| Formula | Space group | Case | Method | Result |
|---|---|---|---|---|
| Rb2PdO2 | Immm | - | r²SCAN | calculated direct band gap 1.703 eV |
| rhombohedral Ga7As6Sb | R3m, rhombohedral | - | HSE | calculated direct band gap 0.460 eV |
| tetragonal NiPt6In | P4/mmm, tetragonal | +2% biaxial strain in the (100) plane | r2SCAN+rVV10 | average DOS within approximately ±0.2 eV of the Fermi level 1.267 states/eV per atom |
| Ni2Co7 | Immm | - | MEAM (force field) | cell volume per atom 11.0 Å3/atom |